tin carbide (space group P63mc, no. 186), under uniaxial strain of -1.6% in the [1-100] direction by PET-MAD-S 1.6 (machine-learned potential) => volume 15.9 Å³ per atom